Computed values

When a neutral B interstitial in Ti3Ir [Fm-3m] (32-atom cell) is calculated with r2SCAN, the largest shift of a host atom is 0.506 Å.

We ran vdW-DF-cx on Sc6Te2Se(010) [C2/m] (7.6 Å film) and found that its computed band gap is 0.00 eV.

We ran PET-OMat-S (machine-learned potential) on a neutral He interstitial in CaPdAs2 [P21/m] (32-atom cell, from the pure elements) and found that its formation energy is 0.77 eV.

We ran MACE-MPA-0 (machine-learned potential) on neutral antisite Nb on the Ti sublattice (Nb_Ti) (site 2 of 2) in MoNbTi6C4 [R3m] (24-atom cell, from the pure elements) and found that its formation energy is 0.29 eV.

When a Si dopant on a P site (Si_P) in In4N2PAs [P-42m] (1 in 4) is calculated with r2SCAN (remark: doubtful), the net spin moment of the cell is 0.258 μB and the largest spin moment on one atom is 0.037 μB.

We ran HSEsol on Cd3HgSe2Te2 [Cmm2] and found that its computed widest gap near the Fermi level is 0.864 eV and its computed gap between filled and empty levels is 0.864 eV.

We ran PBEsol on a neutral interstitial H atom (H_i) in IrWNbO9 [P3] (36-atom cell, from the pure elements) and found that its formation energy is -1.77 eV.

When neutral antisite Fe on the Ir sublattice (Fe_Ir) in IrFe3 [Fm-3m] (32-atom cell, Ir-rich) is calculated with SevenNet-l3i5 (machine-learned potential), the formation energy is 0.53 eV.

We ran r2SCAN+SOC on the (100) surface of Ti2WSi2 [P4/mbm] (9.7 Å film) and found that its surface energy is 2.76 J/m2.

When Ga2CrS4 [P-3m1] is calculated with OFR2, the density of states within about 0.2 eV of the Fermi level is 0.508 states/eV per atom, the spin polarisation near the Fermi level is 64.58 % and the largest spin moment on one atom is 3.466 μB.

We ran HSE06 on Ta2ZrMgO8 [P2] and found that its computed widest gap near the Fermi level is 5.519 eV and its computed gap between filled and empty levels is 5.519 eV.

When a neutral Sc vacancy defect (Vac_Sc) (6-fold site) in ZnSc4MgO8 [R3m] (28-atom cell, from the pure elements) is calculated with r2SCAN, the formation energy is 13.52 eV.

We ran PBEsol on Co2B [I4/mcm] and found that its formation energy is -0.31 eV/atom.

When Sc8CAs3S3 [R-3m] is calculated with HISS, the density of states within about 0.4 eV of the Fermi level is 0.400 states/eV per atom.

We ran r2SCAN on a neutral Sb vacancy defect (Vac_Sb) (4-fold site) in Rh4LaSr2Sb3 [P-4m2] (30-atom cell) and found that its density of states within about 0.4 eV of the Fermi level is 0.651 states/eV per atom.

We ran r2SCAN on an As dopant on a Te site (As_Te) in Zr2N2Te [P6_3/mmc] (1 in 6) and found that its density of states within about 0.4 eV of the Fermi level is 0.108 states/eV per atom.

We ran r2SCAN+rVV10 on neutral interstitial Cu (Cu_i) in H2CuFe2As2O10 [P-1] (34-atom cell) (remark: not the ground state) and found that its net spin moment of the cell is 21 μB and its largest spin moment on one atom is 3.975 μB.

When a neutral In interstitial in SrMg6In6 [C2/m] (26-atom cell, from the pure elements) is calculated with PBEsol (remark: doubtful), the formation energy is 0.78 eV.

When neutral antisite Ga on the In sublattice (Ga_In) in Ga2InScN4 [R-3m] (32-atom cell) is calculated with r2SCAN, the mean outward shift of the defect site's first shell of neighbours is -0.079 Å and the largest shift of a host atom is 0.327 Å.

When Ti2HfSe(110) [Cmcm] (9.9 Å film) is calculated with MS-PBEl (remark: doubtful: it includes the strain energy of another functional's geometry), the surface energy is 1.93 J/m2.

We ran r2SCAN+SOC on IrSr5Ba4 [I4/mmm] and found that its density of states within about 0.4 eV of the Fermi level is 1.083 states/eV per atom.

When Bi2CuY6 [P31m] is calculated with r2SCAN, the lattice constant a is 8.400 Å and the lattice constant c is 4.191 Å.

We ran HSE06 on a sheet of In2Ga2Se3Te (remark: doubtful) and found that its ionization potential is 6.41 eV.

We ran TM on In2Ag2SSe3 [C2] (remark: doubtful: this method may have relaxed the cell to another structure than the given one) and found that its volume is 25.8 Å³/atom.